Simulation summary

When a neutral Se vacancy (VSe) (site 1 of 9) in Ta2Sn3SSe9 [No. 1] (30-atom cell, from the pure elements) is calculated with r2SCAN+D3(BJ), the energy of formation is 2.3 eV.
When Br substituting for S (site 6 of 7) in Ag4CdGe2S7 [Cc] (1 in 14) is calculated with HSE06, the lattice constant a is 17.71 Å, the unit-cell parameter b is 6.978 Å, the unit cell dimension c is 10.75 Å, the average distance from the dopant site to its 4 nearest neighbors is 2.857 Å and the relative change in mean atomic volume is 2.578 %.
When a (10-10) slab of Ba2In6Sn [No. 164] (11.7 Å film) is calculated with PBEsol, the vacuum work function is 3.1 eV.
We ran PET-MAD-S 1.6 (machine-learned potential) on a (11-20) slab of InAlAs2 [No. 156] (8.3 Å film) and found that its surface energy σ is 0.6 J/m^2.
We ran rev-vdW-DF2 on an As substitutional on Se (AsSe) in Sb2S2Se [No. 160] (1 in 7) and found that its substitutional energy is 1.0 eV.
We ran r2SCAN on Fe substituting for Si in SrTiSi2O7 [Cmcm] (1 in 8) (remark: doubtful) and found that its calculated largest spacing between adjacent energy levels near the Fermi level is 1.261 eV.
When Pd11In5 [No. 10] is calculated with HISS, the N(E) within ~0.4 eV of EF is 0.201 states/eV per atom.
We ran HSE06 on a (001) slab of NbPtSi [No. 62] (7.4 Å film) and found that its vacuum work function is 4.5 eV.
We ran HSE06 on K2ZrCl4Br2 [No. 87] and found that its theoretical density is 2.733 g cm⁻³, its average nearest-neighbor distance ⟨dNN⟩ is 2.688 Å, its lattice constant a is 7.299 Å, its unit cell dimension c is 10.74 Å and its mean interatomic distance between potassium and its 12 nearest neighbouring atoms is 3.725 Å.
When the (100) surface of Zr4TaC4 [I4/m] (3.6 Å film) is calculated with SevenNet-0 (machine-learned potential), the surface energy σ is 2.3 J/m^2.
When a neutral Pt vacancy (VPt) in PtS2 [No. 227] (24-atom cell) is calculated with HSE06 (remark: doubtful: the cell, or its vacuum, may be too small for this result), the average outward movement of the atoms coordinating the defect site is 0.154 Å and the max. displacement of host atoms is 1.025 Å.
We ran PET-OMat-S (machine-learned potential) on Sr2YScAg2S2Se4 [C2/m] and found that its atomic volume is 24 Å³/atom.